Calculated properties

orthorhombic Zr2HfPb3O9 (Cmmm) was studied in DFT (r2SCAN) (remark: doubtful), where its mean electron effective mass equals 0.31 electron masses.
Within DFT (LDA), tetragonal ZrHfSr2O6 (I4/m) is found to have a mean electron effective mass of 0.65 electron masses.
ZrTi3O8 (Cm) (at 10 GPa) was studied in GFN1-xTB (tight binding) (remark: doubtful), where its mean electron effective mass equals 2.63 electron masses.
orthorhombic Ga2InPAs2 (Imm2) (biaxially strained by -1% in the (001) plane) was studied in DFT (LDA), where its mean electron effective mass equals 0.03 electron masses.
Within DFT (PBEsol), rhombohedral ZrZnLa2O6 (R-3) is found to have a mean electron effective mass of 1.82 electron masses.
Within PW91, a 2D sheet of SnGeBi4Se8 is found to have a mean electron effective mass of 0.12 electron masses.
Within DFT (PBE), tetragonal cobalt(II) niobate (CoNb2O6) (P4_2/mnm) is found to have a mean electron effective mass of 2.84 electron masses.
orthorhombic InLiSeTe (I2_12_12_1) (biaxially strained by +1.5% in the (001) plane) was studied in DFT (LDA), where its mean electron effective mass equals 0.18 electron masses.
A 2D sheet of ordered InSe0.75S0.25 was studied in DFT (r2SCAN), where its mean electron effective mass equals 0.21 electron masses.
Within DFT (LDA), rutile manganous fluoride is found to have a mean electron effective mass of 1.02 electron masses.
monoclinic SnSi2O6 (C2) was studied in vdW-DF-cx, where its mean electron effective mass equals 0.60 electron masses.
hexagonal trilithium bismuthide (Li3Bi) (P6_3/mmc) (uniaxial strain ∥ [0001]: -2.4%) was studied in DFT (PBE), where its mean electron effective mass equals 0.27 electron masses.
scheelite SrWO4 (I41/a) (-3% biaxial strain in the (001) plane) was studied in DFT (PBEsol) (remark: doubtful), where its mean electron effective mass equals 3.51 electron masses.
Within GLLB-SC, GaAlSb2 (P3m1) is found to have a mean electron effective mass of 0.06 electron masses.
Within DFT (PBEsol), monoclinic ordered Hf0.5Ti0.5O2 (C2/m) (biaxially strained by -1.6% in the (001) plane) is found to have a mean electron effective mass of 0.81 electron masses.
Within BLYP, Zr3Hf3N8 (R-3m) is found to have a mean electron effective mass of 0.29 electron masses.
beta-Pb3P2O8 (R-3m) (under biaxial strain of +3% in the (11-20) plane, other dimensions fixed) was studied in rev-vdW-DF2, where its mean electron effective mass equals 0.58 electron masses.
Within PBE+D3(BJ), trigonal WSSe (P3m1) (uniaxial strain ∥ [11-20]: -1.5%) (remark: doubtful) is found to have a mean electron effective mass of 0.47 electron masses.
Bi3SbS6 (R3m) was studied in DFT (r2SCAN), where its mean electron effective mass equals 0.24 electron masses.
monoclinic In2GeSiO7 (Cm) (biaxially strained by +3% in the (001) plane) was studied in SCAN, where its mean electron effective mass equals 0.31 electron masses.
Within DFT (PBEsol), anatase titanium(IV) oxide (I4_1/amd) is found to have a mean electron effective mass of 0.56 electron masses. In the lab, TiO2 (I41/amd) shows an electron mass of 1 m_e (anatase, smallest effective mass, slightly oxygen-deficient).
Within DFT (LDA), alpha-beryllium dichloride (under biaxial strain of +3.6% in the (001) plane, other dimensions fixed) is found to have a mean electron effective mass of 0.64 electron masses.
Within DFT (PBEsol), hexagonal AgK5Te3 (P-62m) is found to have a mean electron effective mass of 0.24 electron masses.
Within PBE+D3(BJ), rhombohedral BiLiO2 (R-3m) is found to have a mean electron effective mass of 0.36 electron masses.
monoclinic W2ZnCdO8 (P2) (uniaxial strain ∥ [100]: +2.4%) was studied in TPSS (remark: doubtful), where its mean electron effective mass equals 1.92 electron masses.
Within LAK, Na2PdO6 (R-3) (remark: doubtful) is found to have a mean electron effective mass of 0.59 electron masses.
Within DFT (PBEsol), K2PdCl4 (P4/mmm) (+3.6% biaxial strain in the (100) plane, other dimensions held) is found to have a mean electron effective mass of 1.08 electron masses.
Within DFT (PBEsol), monoclinic ScLuSi2Se7 (C2) (under an applied pressure of 8 GPa) is found to have a mean electron effective mass of 0.40 electron masses.
Within DFT (PBEsol), tetragonal Ti2SnPbO6 (P4/mmm) (lattice fixed to that of PbSnZr2O6) (remark: doubtful) is found to have a mean electron effective mass of 0.75 electron masses.
Within LAK, Pb2MoO5 (C2/m) (+2% uniaxial strain along [010], other dimensions held) is found to have a mean electron effective mass of 1.08 electron masses.
SnGeSi2O8 (Pm) was studied in DFT (PBE), where its mean electron effective mass equals 0.31 electron masses.
Within DFT (PBEsol), tetragonal LaSi2NbO8 (I-4m2) (biaxially strained by +1.6% in the (100) plane) (remark: doubtful: the k-points may have missed a band edge, or a crossing of bands) is found to have a mean electron effective mass of 2.54 electron masses.